Simulation summary

Within DFT (PBEsol), KAgCdS2 [P2/c, #13] is found to have an E_f of -0.7 eV atom⁻¹. HfNb2N [P4/nmm, #129] was studied in vdW-DF, where its E_f equals -0.9 eV atom⁻¹. ordered InSb0.5P0.5 [P-4m2, #115] was studied in PET-MAD-S 1.6+D3(BJ) (machine-learned potential), where its single-crystal elastic constant C44 equals 32.19 GPa, its VRH Poisson's ratio equals 0.306, its theoretical Vickers hardness (Hv, empirical model) equals 3.653 GPa, its isotropic aggregate VP equals 4.018 km/s, its isotropic aggregate VS equals 2.124 km/s and its Debye temperature ΘD from the average sound velocity equals 228.5 K. Cd4SSe2Te [I-4, #82] was studied in DFT (PBEsol), where its Debye temperature ΘD from the average sound velocity equals 182.1 K. Within DFT-LDA, ScZr2Al [P4/mmm, #123] (remark: doubtful) is found to have an average electron speed at the Fermi level of 2.245 10⁵ m/s. Within DFT (r2SCAN), Hf3Zn2In [P4/mmm, #123] (+0.5% [001] uniaxial strain) is found to have a lattice constant a of 3.033 Å, a unit-cell parameter c of 12.35 Å, a theoretical density of 11.42 g/cm^3, a mean distance to the closest neighbouring atom of 2.893 Å, a minimum first-shell coordination distance d_min of In of 3.033 Å and a longest In bond length in the first coordination shell of 3.178 Å. Within PET-MAD-S 1.6 (machine-learned potential), ScPdCuSn [F-43m] (remark: without LO-TO splitting) is found to have a highest-frequency Γ mode without LO–TO splitting of 209 cm⁻¹. Rh3Cu [P4/mmm] (on the lattice of Ag3Cu) was studied in hybrid DFT (HSE06) (remark: doubtful), where its average electron speed at the Fermi level equals 5.505 10⁵ m/s. Experiment gives Cu2ZnGeS4 (I-42m) a band gap of 2.25 eV (stannite, 300 K, direct). stannite CZGeS [I-42m, #121] was studied in DFT-LDA, where its calculated band-gap energy equals 0.4 eV. Within DFT (r2SCAN), La4Se3SCl4 [Pm] (+1.2% biaxial strain in the (001) plane) is found to have a calculated min. direct gap of 1.772 eV. AuIn3 [Pmm2, #25] was studied in DFT (PBEsol), where its bulk elastic modulus equals 59 GPa. Within hybrid DFT (HSE06), SrAlB2O6 [R-3] is found to have an E_f of -2.6 eV atom⁻¹. LuAlBr6 [C2, #5] was studied in rVV10, where its E_f equals -1.7 eV atom⁻¹. Hg3Al3Sb3SO2 [Cm, #8] was studied in HSEsol, where its calculated band-gap energy equals 0.9 eV. Within DFT (r2SCAN), Cu4InSn [F-43m, #216] is found to have a theoretical density of 8.989 g/cm^3, a mean distance to the closest neighbouring atom of 2.658 Å, a lattice constant a of 7.116 Å and an average distance from the In site to its 16 nearest neighbors of 2.983 Å. YZnSn2 [P4/nmm, #129] ((001) biaxial strain, ε∥ = +1%, ε⊥ = 0) was studied in DFT (r2SCAN), where its lowest optical-branch frequency at the BZ center (negative for an imaginary mode) equals 46.61 cm⁻¹. D03 Fe3Ge (+1.2% [111] uniaxial strain) was studied in DFT (PBEsol) (remark: without LO-TO splitting), where its highest-frequency Γ mode without LO–TO splitting equals 269 cm⁻¹. Within DFT (PBEsol), MgCdHg2Te4 [Pm] is found to have a bulk elastic modulus of 40 GPa. CsSrH2F [P4/mmm, #123] ((001) plane strained biaxially by +1%) was studied in DFT (PBEsol), where its atomic volume equals 22 Å3/atom. InAl3PAs3 [Pmm2, #25] (at 2 GPa) was studied in DFT (r2SCAN), where its calculated min. direct gap equals 1.655 eV. VS2 [Pa-3] (on the lattice of MnS2) was studied in DFT (r2SCAN), where its mean distance to the closest neighbouring atom equals 2.161 Å and its average distance from the V site to its 6 nearest neighbors equals 2.324 Å. Within SCAN+rVV10, ordered Sc0.75In0.25N [Pmmm, #47] ((010) plane strained biaxially by -2.4%) is found to have a strain energy of 22.13 meV per atom and an average in-plane stress (σxx + σyy)/2 (tensile > 0) of -12.68 GPa. Within HISS, CoCuSn8 [C222, #21] (keeping the CuPtSn8 lattice) is found to have a density of states within about 0.2 eV of the Fermi energy of 0.276 states/eV per atom. MgHgZn2Te4 [P3m1, #156] was studied in DFT (r2SCAN), where its lattice constant a equals 4.450 Å, its unit-cell parameter c equals 14.72 Å, its theoretical density equals 5.698 g/cm^3 and its mean distance to the closest neighbouring atom equals 2.697 Å.